According to ωB97X-D3(BJ), the gas-phase abstraction Ir(acac)3 + CH3 → Ir(CH3C(O)CHC(CH2)O)(acac)2 + CH4 (acac: acetylacetonate) has a Hirshfeld partial charge on the Ir atom of the first product of 0.37 e, a length of the newly formed C–H bond in the second product of 1.10 Å, a MBO(C–H) for the new bond in the second product of 1.00 and a q(C) (Hirshfeld, second product) of -0.17 e.